Computed values

compound, symmetry, system, functional, substitution energy [eV]
chalcopyrite CdGeAs2, I-42d, "Cu substituting for Ge, 1 in 8", r²SCAN, 1.55